Computed values

Task: estimate the hybrid DFT (HSE06) result for a substitutional Li atom in Ge-I (remark: a further charge may be stable; a charge may not be stable; this method missed its lab check).
Answer: lowest charge state that is stable -3 e

Task: estimate the hybrid DFT (HSE06) result for a Ce atom occupying a Ti lattice site in tausonite (TiSrO₃) (remark: not checked against measurements).
Answer: lowest charge state that is stable 0.00 e

Task: estimate the DD-RSH-CAM result for a Re atom occupying a Be lattice site in wurtzite BeO (remark: a further charge may be stable).
Answer: lowest charge state that is stable -5 e

Q: What does DD-RSH-CAM give for Nb on Al's site in CuAu-ordered GaAlAs2 (P-4m2) (an ordered alloy)?
A: The lowest charge state that is stable is 0.00 e.

Task: estimate the DD-RSH-CAM result for an Ar interstitial in ZnMgO₂ (Pmc2₁, #26) (alloy with an ordered atomic arrangement) (remark: the carriers may be the host's own; a lower state may be missing; a further charge may be stable; this method missed its lab check).
Answer: lowest charge state that is stable 0.00 e

Q: What does DD-RSH-CAM give for a Li atom occupying an Al lattice site in AlGa₃P₄ (P-43m, #215) (alloy with an ordered atomic arrangement) (remark: a further charge may be stable)?
A: The lowest charge state that is stable is -2 e.

Task: estimate the r²SCAN with HSE06 band edges result for a Si interstitial in monoclinic HfO₂ (P2₁/c, #14) (remark: a lower state may be missing).
Answer: lowest charge state that is stable -2 e

Task: estimate the hybrid DFT (HSE06) result for a Ta interstitial in Al₇ScN₈ (Cm, #8) (alloy with an ordered atomic arrangement) (remark: a lower state may be missing; a charge may not be stable; a further charge may be stable; this method missed its lab check).
Answer: lowest charge state that is stable -3 e